Simulation summary

1. C2 Si1 Ta1 [P63mc, hexagonal], P3m1 configuration, 50% heteroatomic pairs: PET-OMAD-S (machine-learned potential) configurational energy relative to the ordered P3m1 structure containing 25% unlike pairs 67.67 meV atom⁻¹
2. In1 N2 Sc1 [P3m1, trigonal], P3m1 configuration, 12% heteroatomic pairs: PBE0 (remark: doubtful: it includes the strain energy of another functional's geometry) configurational energy relative to the ordered P3m1 structure containing 25% unlike pairs -10.35 meV atom⁻¹
3. As1 In2 P1 [P3m1, trigonal], P3m1 configuration, 12% heteroatomic pairs: DFT (PBEsol) configurational energy relative to the ordered P3m1 structure containing 25% unlike pairs -0.154 meV atom⁻¹
4. Al5 Ga3 N8 [P3m1, trigonal], P3m1 configuration, 38% heteroatomic pairs: r2SCAN meta-GGA (remark: doubtful: it includes the strain energy of another functional's geometry) configurational energy relative to the ordered P3m1 structure containing 25% unlike pairs 0.463 meV atom⁻¹
5. C2 Si1 Sn1 [P63mc, hexagonal], P3m1 configuration, 50% heteroatomic pairs: r²SCAN+rVV10 (remark: doubtful: it includes the strain energy of another functional's geometry) configurational energy relative to the ordered P3m1 structure containing 25% unlike pairs -12.04 meV atom⁻¹
6. S5 Se3 Ti4 [P3m1, trigonal], P3m1 configuration, 10% heteroatomic pairs: r2SCAN meta-GGA (remark: doubtful: it includes the strain energy of another functional's geometry) configurational energy relative to the ordered P3m1 structure containing 25% unlike pairs -0.266 meV atom⁻¹
7. Cd2 S1 Te1 [P63mc, hexagonal], P3m1 configuration, 50% heteroatomic pairs: PET-MAD-S 1.6 (machine-learned potential) configurational energy relative to the ordered P3m1 structure containing 25% unlike pairs 3.264 meV atom⁻¹
8. Al1 Ga1 N2 [P3m1, trigonal], P3m1 configuration, 50% heteroatomic pairs: DFT-LDA (remark: doubtful: it includes the strain energy of another functional's geometry) configurational energy relative to the ordered P3m1 structure containing 25% unlike pairs 1.040 meV atom⁻¹
9. Ga4TeSe2S [P3m1], P3m1 order with 12% unlike pairs: r2SCAN meta-GGA (remark: doubtful: it includes the strain energy of another functional's geometry) configurational energy relative to the ordered P3m1 structure containing 25% unlike pairs -0.153 meV atom⁻¹
10. MgCd3Zn2O6 [P3m1], P3m1 order with 12% unlike pairs: DFT (PBE) configurational energy relative to the ordered P3m1 structure containing 25% unlike pairs -1.067 meV atom⁻¹
11. In4 S1 Se1 Te2 [P3m1, trigonal], P3m1 configuration, 12% heteroatomic pairs: PBE+D3(BJ) configurational energy relative to the ordered P3m1 structure containing 25% unlike pairs -0.484 meV atom⁻¹
12. CdZnS2 [P3m1], P3m1 order with 50% unlike pairs: DFT (PBEsol) configurational energy relative to the ordered P3m1 structure containing 25% unlike pairs 0.131 meV atom⁻¹